Calculated properties

crystal, symmetry, system, functional, remark, result, experiment
alpha-quartz-type GaAsO4, P3121, "O vacancy, site 6c at 0.1 0.7 0.79", DFT-HSE06, further charges may be stable, (2+/0) transition level above the valence band 2.62 eV; (2+/0) transition level below the conduction band 2.79 eV, -
Ag1 Cu2 P1 S4, "I4̄2m, no. 121", Zn substitutional on Cu (Zn_{Cu}), r²SCAN with HSE06 band edges, further charges may be stable, (1+/1-) transition level above the valence band 1.95 eV; (1+/1-) transition level below the conduction band 0.58 eV, -
thortveitite-type yttrium disilicate, -, Si vacancy (V_{Si}), DFT-HSE06, -, (2-/4-) transition level above the valence band 3.62 eV; (2-/4-) transition level below the conduction band 2.98 eV, -
Sc11Nb3O24, P1, "Mg on Sc's site, site 1a at 0.3 0.64 0.83", r²SCAN with HSE06 band edges, -, (1+/1-) transition level above the valence band 0.80 eV; (1+/1-) transition level below the conduction band 3.73 eV, -
zincblende zinc selenide, "F4̄3m, no. 216", vacancy–In complex (V_{Zn}–In_{Zn}), DFT-r2SCAN, -, (0/1-) acceptor level above the valence band 0.20 eV, -
Y2Mo3O12, Pba2, "N on O's site, site 4c at 0.01 0.37 0.43", DFT-HSE06, -, (1+/0) donor level above the valence band 0.86 eV; (1+/0) donor level below the conduction band 4.17 eV; (0/1-) acceptor level above the valence band 2.32 eV; (0/1-) acceptor level below the conduction band 2.72 eV, -
cubic gallium phosphide, -, vacancy–Zn complex (V_{P}–Zn_{Ga}), DFT-HSE06, -, (2+/0) transition level above the valence band 0.46 eV; (2+/0) transition level below the conduction band 1.78 eV; (0/1-) acceptor level above the valence band 1.53 eV; (0/1-) acceptor level below the conduction band 0.70 eV; (1-/2-) double acceptor level above the valence band 1.70 eV; (1-/2-) double acceptor level below the conduction band 0.54 eV, -
ordered Mg₀.₂₅Cd₀.₅Zn₀.₂₅O, "Imma, no. 74", Al substitutional on Mg (Al_{Mg}), DD-RSH-CAM, further charges may be stable, (1+/0) donor level above the valence band 2.90 eV; (1+/0) donor level below the conduction band 0.00 eV, -
β-gallium oxide, -, Li–Li complex (Li_{Ga}–Li_{Ga}), PBE0, the host may rearrange around Li_Ga–Li_Ga(+1), (1+/0) donor level above the valence band 1.48 eV, -
ordered Sc₀.₂₅Al₀.₇₅N, "Cm, no. 8", interstitial H atom (Hᵢ), DD-RSH-CAM, -, (1+/1-) transition level above the valence band 3.61 eV; (1+/1-) transition level below the conduction band 2.03 eV, -
Al5 Bi3 O12, "Ia3̄d, no. 230", O self-interstitial (Oᵢ), r²SCAN with HSE06 band edges, -, (0/2-) transition level above the valence band 1.37 eV; (0/2-) transition level below the conduction band 2.99 eV, -
monoclinic calcium gallate, -, Cr substitutional on Ga (Cr_{Ga}), DFT-HSE06, -, (0/1-) acceptor level above the valence band 4.57 eV; (0/1-) acceptor level below the conduction band 0.32 eV, -
Cu2 Hg1 S2 Se2 Si1, "Fmm2, no. 42", F substitutional on Se (F_{Se}), DFT-HSE06, -, (1+/0) donor level above the valence band 1.30 eV; (1+/0) donor level below the conduction band 0.01 eV, -
K3 O3 S1 V1, "P2₁/m, no. 11", S vacancy (Vac_{S}), DFT-HSE06, further charges may be stable, (1+/0) donor level above the valence band 2.61 eV; (1+/0) donor level below the conduction band 1.73 eV, -
rhombohedral lanthanum aluminate, "R3̄c, no. 167", Si–N complex (Si_{Al}–N_{O}), DFT-r2SCAN, -, (4+/1+) transition level above the valence band 0.34 eV; (1+/0) donor level above the valence band 1.04 eV, -
gallium niobate (GaNbO₄), "C2/m, no. 12", Nb vacancy (V_{Nb}), r²SCAN with HSE06 band edges, further charges may be stable, (2-/5-) transition level above the valence band 3.46 eV; (2-/5-) transition level below the conduction band 1.66 eV, -
sapphire (alumina), -, Cu–Mg complex (Cuᵢ–Mg_{Al}), DFT-r2SCAN, the host may rearrange around Mg_Al–Cu_i(-2); Mg_Al–Cu_i can rearrange into a lower defect, (0/2-) transition level above the valence band 6.75 eV, -
IGZO (InGaZnO₄), "P2/m, no. 10", "H–H complex (Hᵢ–Hᵢ), ordered alloy structure", PBE0, at or just beyond a band edge in HSE06, (2+/0) transition level above the valence band 3.43 eV; (2+/0) transition level below the conduction band 0.25 eV, -
Al1 Cu1 Mg2 Se4, "I4̄2m, no. 121", Mg vacancy (V_{Mg}), DFT-HSE06, further charges may be stable, (0/1-) acceptor level above the valence band 0.59 eV; (0/1-) acceptor level below the conduction band 2.12 eV; (1-/2-) double acceptor level above the valence band 1.12 eV; (1-/2-) double acceptor level below the conduction band 1.59 eV, -
corundum-type indium oxide, "R3̄c, no. 167", F substitutional on O (F_{O}), DFT-HSE06, -, (1+/0) donor level above the valence band 2.72 eV; (1+/0) donor level below the conduction band 0.02 eV, -
zincblende gallium arsenide, "F4̄3m, no. 216", Au substitutional on Ga (Au_{Ga}), r²SCAN with HSE06 band edges, -, (0/1-) acceptor level above the valence band 0.46 eV; (0/1-) acceptor level below the conduction band 0.90 eV; (1-/2-) double acceptor level above the valence band 0.92 eV; (1-/2-) double acceptor level below the conduction band 0.43 eV, "GaAs (F-43m): defect level above the valence band = 0.05 eV (for Au, acceptor, Hall effect), defect level above the valence band = 0.397 eV (for Au, acceptor, substitutional, DLTS)"
Ag1 Ba1 Sb1, "P6₃/mmc, no. 194", Ag vacancy (V_{Ag}), r²SCAN+rVV10 with HSE06 band edges, -, (0/1-) acceptor level above the valence band 0.01 eV; (0/1-) acceptor level below the conduction band 0.50 eV, -
spurrite (Ca₅Si₂O₈(CO₃)), -, interstitial H atom (Hᵢ), DD-RSH-CAM, -, (1+/1-) transition level above the valence band 5.72 eV; (1+/1-) transition level below the conduction band 2.83 eV, -
Na1 O8 Ta3, "Ibam, no. 72", interstitial H atom (Hᵢ), r²SCAN with HSE06 band edges, further charges may be stable, (1+/1-) transition level above the valence band 4.13 eV; (1+/1-) transition level below the conduction band 0.10 eV, -
Bi2 La4 O9, "P1, no. 1", "F substitutional on O (F_{O}), on the 1a site, fractional coordinates 0.17, 0.6, 0.58", DFT-HSE06, -, (1+/1-) transition level above the valence band 2.55 eV; (1+/1-) transition level below the conduction band 1.06 eV, -
rocksalt lanthanum phosphide, -, Hf substitutional on La (Hf_{La}), r²SCAN+rVV10 with HSE06 band edges, -, (1+/0) donor level above the valence band 0.12 eV; (1+/0) donor level below the conduction band 0.00 eV, -
cesium tetrathioarsenate (Cs₃AsS₄), "Pnma, no. 62", "N substitutional on S (N_{S}), 4c position, (x, y, z) = (0.21, 0.25, 0.75)", r²SCAN+rVV10 with HSE06 band edges, -, (0/1-) acceptor level above the valence band 2.06 eV; (0/1-) acceptor level below the conduction band 1.41 eV, -
Ga3 O7 P1, "R3m, no. 160", "F substitutional on O (F_{O}), Wyckoff position 9b at (0.21, 0.79, 0.77)", r²SCAN with HSE06 band edges, -, (1+/0) donor level above the valence band 4.86 eV; (1+/0) donor level below the conduction band 0.58 eV; (0/1-) acceptor level above the valence band 4.86 eV; (0/1-) acceptor level below the conduction band 0.57 eV, -
Ba1 Ge1 S4 Si1, "P2₁/m, no. 11", Al substitutional on Si (Al_{Si}), r²SCAN+rVV10 with HSE06 band edges, -, (0/1-) acceptor level above the valence band 0.91 eV; (0/1-) acceptor level below the conduction band 2.49 eV, -
Cu1 La3 S7 Si1, "P6₃, no. 173", Si-on-Cu antisite defect (Si_{Cu}), DFT-HSE06, -, (3+/2+) triple donor level above the valence band 0.90 eV; (3+/2+) triple donor level below the conduction band 1.77 eV; (2+/1+) double donor level above the valence band 1.55 eV; (2+/1+) double donor level below the conduction band 1.12 eV, -
dicalcium germanide (Ca₂Ge), "Fm3̄m, no. 225", La substitutional on Ca (La_{Ca}), r²SCAN with HSE06 band edges, -, (1+/0) donor level above the valence band 1.01 eV; (1+/0) donor level below the conduction band 0.02 eV, -
Hg2 S3 Zn1, "Cmc2₁, no. 36", "S vacancy (V_{S}), Wyckoff position 8b at (0.16, 0.18, 0.39)", DD-RSH-CAM, -, (2+/0) transition level above the valence band 1.13 eV; (2+/0) transition level below the conduction band 0.46 eV, -